Calculated properties

crystal & symmetry & system & functional & result \\
\hline
ordered Sn0.5Ge0.5O2 & Cmmm & 600 K & r²SCAN & a-axis phonon thermal conductivity κ_ph 15 W/m-K; b-axis lattice thermal conductivity 12 W/m-K; κ_L,c 17 W/m-K \\
MnBr2 & P-3m1 & 300 K & r2SCAN+U+rVV10 & a-axis phonon thermal conductivity κ_ph 3.8 W/m-K; b-axis lattice thermal conductivity 3.8 W/m-K; κ_L,c 0.71 W/m-K \\
Li6CuB4O10 & P-1 & 300 K & r²SCAN & a-axis phonon thermal conductivity κ_ph 4.0 W/m-K; b-axis lattice thermal conductivity 3.7 W/m-K; κ_L,c 3.6 W/m-K \\
Sr3AlO4F & I4/mcm & 300 K & r²SCAN & a-axis phonon thermal conductivity κ_ph 1.9 W/m-K; b-axis lattice thermal conductivity 1.9 W/m-K; κ_L,c 1.7 W/m-K \\
SrCaZnSbAs & Cmc21 & 600 K & r2SCAN+rVV10 & a-axis phonon thermal conductivity κ_ph 1.2 W/m-K; b-axis lattice thermal conductivity 0.77 W/m-K; κ_L,c 0.99 W/m-K \\
SrY2O4 & Fd-3m & 600 K & r²SCAN & lattice thermal conductivity κ_L 6.2 W/m-K; monoisotopic lattice thermal conductivity 6.2 W/m-K; κ_L at 100 nm grain size 4.0 W/m-K; phononic thermal diffusivity 2.6 mm²/s; C_V per unit volume 2.36 MJ/(m³ K); heat-capacity-weighted relative anharmonic linewidth (% of phonon frequency) 3.6 \\
Ca2YBiO6 & R3 & 600 K & r²SCAN & lattice thermal conductivity κ_L 3.8 W/m-K; monoisotopic lattice thermal conductivity 3.8 W/m-K; κ_L at 100 nm grain size 2.8 W/m-K; phononic thermal diffusivity 1.4 mm²/s; C_V per unit volume 2.75 MJ/(m³ K); heat-capacity-weighted relative anharmonic linewidth (% of phonon frequency) 4.3 \\
Ba2SnSe3F2 & Pnma & 300 K & r2SCAN+rVV10 & lattice thermal conductivity κ_L 2.0 W/m-K; monoisotopic lattice thermal conductivity 2.0 W/m-K; κ_L at 100 nm grain size 1.5 W/m-K; phononic thermal diffusivity 1.3 mm²/s; C_V per unit volume 1.56 MJ/(m³ K); heat-capacity-weighted relative anharmonic linewidth (% of phonon frequency) 1.7 \\